Calculated properties

Q: What does the learned potential PET-MAD, at its own relaxed structure and not DFT's give for tetragonal TiGe₂N₄ [P4₁22, #91]?
A: The MLIP-relaxed volume is 10.16 A^3/atom, the formation energy from a machine learning potential at its own optimized geometries is -0.541 eV atom⁻¹ and the formation energy with respect to competing phases, with relaxations and energies from the same ML interatomic potential is 135 meV per atom.